Q: What does PBEsol on r2SCAN geometries give for Be diffusing by the vacancy mechanism in TiSi in Pnma (substituting for Si, with an Si vacancy partner, cell setting b < c < a) (remark: not checked against measurements; activation energies built on it missed their lab check)?
A: The migration barrier Em (∥ [010]) is 2.71 eV, the upper bound on the 3D migration barrier is 3.26 eV and the highest transition-state energy among the impurity hops, referenced to the ground-state impurity–vacancy complex is 1.40 eV.

Task: estimate the DFT (r2SCAN) result for Ga diffusing by the vacancy mechanism in TaSi₂ in P6₂22 (substituting for Si, as a complex with a vacant Si site) (remark: not checked against measurements; activation energies built on it missed their lab check).
Answer: migration energy in the (001) plane 0.74 eV, upper bound on the 3D migration barrier 0.96 eV and highest transition-state energy among the impurity hops, referenced to the ground-state impurity–vacancy complex 0.56 eV

Q: What does DFT (r2SCAN) give for Reᵢ diffusion in TaB₂ in P6/mmm (remark: not checked against measurements; the ideal crystal is unstable in this method)?
A: The migration energy in the (001) plane is 3.32 eV, the upper bound on the 3D migration barrier is 4.48 eV, the transition-state solution energy of Re, highest saddle, vs. elemental bulk Re is 11.63 eV, the E_int − E_min, with E_int for the true interstitial and E_min for the lowest-energy form, on a host site is 2.44 eV and the migration barrier for purely interstitial diffusion, without occupying a host lattice site is 1.57 eV.

Q: What does optB86b-vdW on r2SCAN geometries give for Osᵢ diffusion in MoN in Pnma (axes b < c < a) (remark: not checked against measurements; the perfect host can distort, which makes this less sure)?
A: The migration barrier Em (∥ [010]) is 2.98 eV, the migration energy in the (100) plane is 3.23 eV, the migration barrier in all three dimensions is 3.48 eV and the transition-state solution energy of Os, highest saddle, vs. elemental bulk Os is 10.93 eV.

Task: estimate the PBEsol on r2SCAN geometries result for Auᵢ diffusion in VN in P-6m2 (remark: not checked against measurements).
Answer: migration energy in the (001) plane 1.55 eV, migration barrier in all three dimensions 1.55 eV and transition-state solution energy of Au, highest saddle, vs. elemental bulk Au 17.25 eV

Q: What does PBEsol on r2SCAN geometries give for Pd diffusing by the vacancy mechanism in Ti₃SiC₂ in P6₃/mmc (substituting for Si, as a complex with a vacant Si site) (remark: not checked against measurements; activation energies built on it missed their lab check)?
A: The migration energy in the (001) plane is 0.79 eV and the highest transition-state energy among the impurity hops, referenced to the ground-state impurity–vacancy complex is 0.25 eV.

Task: estimate the optB86b-vdW on r2SCAN geometries result for Os diffusing by the vacancy mechanism in ZrN in Fm-3m (substituting for N, as a complex with a vacant N site) (remark: not checked against measurements; activation energies built on it missed their lab check).
Answer: migration barrier in all three dimensions 3.21 eV and highest transition-state energy among the impurity hops, referenced to the ground-state impurity–vacancy complex 1.99 eV

Q: What does optB86b-vdW on r2SCAN geometries give for Crᵢ diffusion in W₂C in P-31m (remark: not checked against measurements)?
A: The migration energy in the (001) plane is 1.12 eV, the migration barrier in all three dimensions is 1.76 eV and the transition-state solution energy of Cr, highest saddle, vs. elemental bulk Cr is 5.02 eV.

Task: estimate the optB86b-vdW on r2SCAN geometries result for Rh diffusing by the vacancy mechanism in RuSi in Pm-3m (substituting for Si, as a complex with a vacant Si site) (remark: not checked against measurements; an upper bound; activation energies built on it missed their lab check).
Answer: migration barrier in all three dimensions 1.95 eV and highest transition-state energy among the impurity hops, referenced to the ground-state impurity–vacancy complex 1.70 eV

Q: What does DFT (r2SCAN) give for Ar migration by the interstitial mechanism in zinc-blende GaP in F-43m (path: the lowest for long-range travel, charge 0) (remark: not checked against measurements)?
A: The Em is 0.84 eV, the activation volume for migration (positive when the barrier increases with pressure) is 2.8 Å³, the minimum ∂Em/∂ε_biax over orientations, (001) plane, tensile strain positive is -20 meV/%, the strain derivative of the migration barrier for biaxial strain in the (001) plane (tensile positive), maximum over orientations is -17 meV/%, the lowest (signed) strain coefficient of the migration energy among orientations, under uniaxial tension along [110] is -66 meV/% and the maximum strain derivative of the migration barrier over orientations, uniaxial stress along [110] (tensile strain positive) is 50 meV/%.

Task: estimate the RPBE on r2SCAN geometries result for Sb migration by the interstitial mechanism in NiSi2 in Fm-3m (remark: not checked against measurements).
Answer: migration barrier in all three dimensions 1.47 eV and transition-state solution energy of Sb, highest saddle, vs. elemental bulk Sb 6.68 eV

Q: What does PBEsol on r2SCAN geometries give for Cd diffusing by the vacancy mechanism in RuAl in Pm-3m (substituting for Al, as a complex with a vacant Al site) (remark: not checked against measurements; a structure wasn't relaxed in its final electronic state; an upper bound; activation energies built on it missed their lab check)?
A: The migration barrier in all three dimensions is 3.60 eV and the highest transition-state energy among the impurity hops, referenced to the ground-state impurity–vacancy complex is 3.60 eV.

Q: What does RPBE on r2SCAN geometries give for Pd migration by the interstitial mechanism in Mo2C in Pbcn (axes a < c < b) (remark: not checked against measurements)?
A: The migration barrier Em (∥ [001]) is 0.85 eV, the migration barrier in all three dimensions is 1.78 eV and the transition-state solution energy of Pd, highest saddle, vs. elemental bulk Pd is 6.14 eV.

Task: estimate the RPBE on r2SCAN geometries result for Pdᵢ diffusion in IrO₂ in P4₂/mnm (remark: not checked against measurements).
Answer: migration barrier Em (∥ [001]) 0.16 eV, migration barrier in all three dimensions 1.69 eV and transition-state solution energy of Pd, highest saddle, vs. elemental bulk Pd 5.42 eV

Q: What does DFT-PBEsol give for the Ti atom adsorbed on Si-terminated C54-TiSi₂(011) (top atoms shifted to the lowest form found in the cut's own cell, with a the shortest axis and c the longest) (remark: the same calculation in r2SCAN missed its lab check on pure metals' adatoms; its lowest form is Si vacancy plus Si adatom plus Ti adatom; a lower path may exist; a lower form of the defect may exist; this form of the face wouldn't be stable in equilibrium)?
A: The energy barrier to migration parallel to [-100] is 1.48 eV, the ΔEf + ΔEm for diffusive transport along [-100], stoichiometric crystal at 300 °C is 1.77 eV, the energy difference ΔE (saddle point minus unreconstructed defect) for the [-100] migration path is 1.32 eV, the migration barrier perpendicular to [-100] is 1.51 eV, the activation energy Q for diffusion transverse to [-100], formation plus migration, at exact stoichiometry and 300 °C is 1.80 eV and the hopping barrier across [-100] measured from the deepest metastable state on the hop path is 1.35 eV.

Task: estimate the DFT-PBEsol result for Sᵢ diffusion in zinc-blende InP in F-43m (path: the lowest for long-range travel, charge 0).
Answer: Em 0.79 eV